DFT results

compound	symmetry	method	remark	formation enthalpy [eV atom⁻¹]
Mg₂CoSi₂O₇	P4̄2₁m	PBE+U	-	-2.8
MgZnTe₂	P3m1	GGA-PBEsol	-	-0.5
Zn2Cl3Br	P3m1	PBE+D3	doubtful: it includes the strain energy of another functional's geometry	-1.1
PbGeO₂	Cmc2₁	GGA-PBE	-	-1.1
Ge₅Si₉	R3m	MACE-MPA-0 (machine-learned potential)	-	0.0
In₂GaN₂As	Imm2	GGA-PBEsol	-	-0.1
Cd3ZnSe4	R-3m	r²SCAN	-	-0.6
BiPd	P21/c	PET-MAD-S 1.6 (machine-learned potential)	-	-0.3
HgZn₂SeTe₂	P3m1	GGA-PBEsol	-	-0.3
In2Ga2N3Sb	Pm	GGA-PBE	doubtful: it includes the strain energy of another functional's geometry	0.0
Sc₂InGaN₄	Fmmm	GGA-PBE	-	-0.8
Au₂Na₃Ag₃Se₄	Cm	RPBE	doubtful: it includes the strain energy of another functional's geometry	-0.4